Simulation summary

ordered In0.375Ga0.625As (R3m, No. 160), ordered R3m structure with 25% unlike-atom pairs / DFT (r2SCAN) / E − E(R3m order, 38% unlike pairs): -0.541 meV per atom
Ga5Al3As8 (R3m), R3m order with 25% unlike pairs / GFN1-xTB (tight binding) (remark: doubtful: it includes the strain energy of another functional's geometry) / E − E(R3m order, 38% unlike pairs): 6.753 meV per atom